Simulation summary

compound	symmetry	system	method	result
monoclinic CsLuW2O8 (cesium lutetium tungsten oxide)	P2/c, no. 13	at 300 K	r2SCAN meta-GGA	κ-weighted median phonon group velocity for transport along the most conductive direction 1.5 km s⁻¹; median lifetime of phonons carrying heat along the best-conducting direction 3.7 ps
tetragonal BaB2C2	I4/mcm, no. 140	at 600 K	r2SCAN meta-GGA	median velocity of phonons carrying heat along the worst-conducting direction 2.5 km s⁻¹; median τ_ph (heat carriers, lowest-κ direction) 17 ps
orthorhombic Cs2NaScP2 (cesium sodium scandium phosphide)	Ibam, no. 72	at 300 K	r2SCAN+rVV10	κ-weighted median phonon group velocity for transport along the most conductive direction 1.6 km s⁻¹; median lifetime of phonons carrying heat along the best-conducting direction 6.3 ps
orthorhombic K2SiP2	Ibam, no. 72	at 600 K	r2SCAN+rVV10	κ-weighted median phonon group velocity for transport along the most conductive direction 3.5 km s⁻¹; median lifetime of phonons carrying heat along the best-conducting direction 1.2 ps